First-principles data

Compound & System & Theory & Remark & Activation energy with respect to the adsorbed reactant [eV] & Activation energy of the reverse reaction starting from the adsorbed products [eV] & Overall energy barrier including desorption (largest rise from any state to a later one) [eV] \\
\hline
Si(111), with one OH on each top Si atom & reaction O-H* + MoO2Cl2 → O-MoO2Cl* + HCl (first ligand exchange), 1.15 nm² slab cell & HSE06-D3(BJ)//r²SCAN+rVV10 with a CCSD(T) cluster correction & r2SCAN+rVV10 missed its lab check on barriers & 0.93 & 0.78 & 0.93 \\